DFT results

Within AM05, half-Heusler ScNiSb (space group F-43m) is found to have a calculated E$_g$ (direct) of 1.351 eV. Within hybrid DFT (HSE06), Hf1 S1 Se1 (space group P2/m) ((100) plane strained biaxially by +1.5%) is found to have a calculated E$_g$ (direct) of 1.474 eV.